Calculated properties

When AlAgSiTe4 (I-4) is calculated with r²SCAN, the volume is 31.1 Å³ per atom.

We ran r2SCAN+rVV10, from the optical spectrum on SbTe2Se6 (C2/m) and found that its plasma energy of the free electrons is 2.00 eV.